Computed values

Formula & Space group & System & Method & Remark & Formation enthalpy [eV] \\
\hline
MgSc4CdAl2 & R-3m, No. 166 & point defect Al_Cd (q = 0), 32-atom supercell, elemental reference states & r2SCAN & - & -0.34 \\
CaFe2PAs & I4mm, No. 107 & point defect Vac_Fe (q = 0), 25-atom supercell, elemental reference states & LDA & doubtful: it includes the strain energy of another functional's geometry & 0.99 \\
HfTiSi4 & Amm2 & neutral Si vacancy (site 3 of 4), 30-atom cell, from the pure elements & PET-MAD-S 1.6 (machine-learned potential) & - & 1.54 \\
MoAlB MAB phase & - & point defect Vac_B (q = 0), 30-atom supercell, elemental reference states & r2SCAN & - & 1.21 \\
LaCo2C2 & I4/mmm & neutral La vacancy, 25-atom cell, from the pure elements & PBEsol & - & 2.22 \\
Ni3In2S2 & R-3m, No. 166 & point defect Vac_In (q = 0) (6-fold site), 28-atom supercell, elemental reference states & PBEsol & doubtful: it includes the strain energy of another functional's geometry & 1.73 \\
MgMn3F8 & Immm, No. 71 & point defect O_i (q = 0), 24-atom supercell, elemental reference states & PBE & doubtful & 0.47 \\
WReO6 & P4/mmm, No. 123 & point defect Vac_O (q = 0) (next to 2 Re), 32-atom supercell, elemental reference states & PBEsol & doubtful: it includes the strain energy of another functional's geometry & 4.43 \\
ordered WSe1.5Te0.5 & P-1, No. 2 & point defect Vac_Te (q = 0), 24-atom supercell, elemental reference states & PET-OMAD-S (machine-learned potential) & doubtful: it includes the strain energy of another functional's geometry & 2.53 \\
1T-titanium disulphide & - & point defect Vac_Ti (q = 0), in-plane strain: +3% biaxial, plane: (0001), cell size: 27 atoms, μ_S at the S-rich limit & PBE+D3(BJ) & - & 3.24 \\
Sr3As2O8 & R-3m, No. 166 & point defect Vac_O (q = 0) (3-fold site), 52-atom supercell, elemental reference states & PBEsol & doubtful: it includes the strain energy of another functional's geometry & 2.77 \\
Si2GeSn & P-4m2 & neutral Sn vacancy, 32-atom cell, from the pure elements & AM05 & doubtful: it includes the strain energy of another functional's geometry & 3.17 \\
Fe (elemental iron) & I4/mmm, No. 139 & point defect C_i (q = 0), 32-atom supercell, elemental reference states & PBE & - & 0.34 \\
Ti2HfCN2 & P3m1, No. 156 & point defect Vac_Hf (q = 0), 24-atom supercell, elemental reference states & PBEsol & - & 5.49 \\
IrCo & R-3m, No. 166 & point defect Vac_Co (q = 0), in-plane biaxial strain of -1.5%, (0001) orientation (pseudocubic {111}), 32-atom simulation cell, Ir-rich growth conditions & PBE & not the ground state & 1.71 \\
ZnO (zinc monoxide) & P4_2/mnm, No. 136 & point defect Zn_i (q = 0), in-plane strain: +3% biaxial, plane: (001), cell size: 32 atoms, μ_O at the O-rich limit & PBE+D3(BJ) & doubtful: it includes the strain energy of another functional's geometry & 5.14 \\
TaWMoP3 & P3m1, No. 156 & point defect Ta_i (q = 0), 24-atom supercell, elemental reference states & PET-OMat-S (machine-learned potential) & - & 6.43 \\
Li2Zn2PAs & R3m, No. 160 & point defect Vac_As (q = 0), biaxially strained by +1.2% in the (0001) plane ({111} in cubic notation), cell of 24 atoms, elemental reference states & PBE & - & 2.51 \\
Mo4SSe7 & Pm & neutral Se-on-Mo antisite (site 1 of 4), 24-atom cell, from the pure elements & r2SCAN+rVV10 & doubtful: it includes the strain energy of another functional's geometry & 5.87 \\
TaNbCN & R3m, No. 160 & point defect Ta_Nb (q = 0), 28-atom supercell, elemental reference states & r2SCAN & - & 0.14 \\
ZrSSe & C2/m, No. 12 & point defect S_Se (q = 0), 36-atom supercell, elemental reference states & PET-MAD-S 1.6+D3(BJ) (machine-learned potential) & - & -0.46 \\
AlB2P3 & P3m1, No. 156 & point defect P_B (q = 0) (site 2 of 2), 24-atom supercell, elemental reference states & PBE & - & 2.11 \\
MoSSe & P-6m2, No. 187 & point defect Li_i (q = 0), 36-atom supercell, elemental reference states & LDA & doubtful: it includes the strain energy of another functional's geometry & -1.15 \\
MgInAlO4 & Imma & neutral Al vacancy, 28-atom cell, from the pure elements & MACE-MPA-0 (machine-learned potential) & - & 10.74 \\
HfTaC2 & R-3m & neutral Ta vacancy, 28-atom cell, from the pure elements & MACE-MPA-0 (machine-learned potential) & - & 5.83 \\
Fe2ZnHgSb4 & P-3m1, No. 164 & point defect Zn_Sb (q = 0) (site 3 of 4), 48-atom supercell, elemental reference states & PBEsol & - & 0.68 \\
luzonite-type In0.25Ga0.75As & - & point defect As_i (q = 0), 32-atom supercell, elemental reference states & LDA & doubtful: it includes the strain energy of another functional's geometry & 2.70 \\
NbW2CN2 & P3m1 & neutral W vacancy (next to 3 C and 3 N), 24-atom cell, from the pure elements & MS2 & doubtful: it includes the strain energy of another functional's geometry & 3.01 \\
Na3BN2 & P2_1/c, No. 14 & point defect B_i (q = 0), 24-atom supercell, elemental reference states & r2SCAN & - & 2.78 \\
WMoGeSi3 & P4mm, No. 99 & point defect W_Ge (q = 0), 24-atom supercell, elemental reference states & PBE & - & 2.77 \\
Ti3Ta3Al2C4 & P-3m1, No. 164 & point defect Vac_C (q = 0) (site 1 of 2), 48-atom supercell, elemental reference states & PBE & doubtful: it includes the strain energy of another functional's geometry & 2.61 \\
Ir3Al & Pm-3m, No. 221 & point defect Vac_Al (q = 0), 32-site supercell, μ_Ir at the Ir-rich limit & rev-vdW-DF2 & doubtful: it includes the strain energy of another functional's geometry & 2.46 \\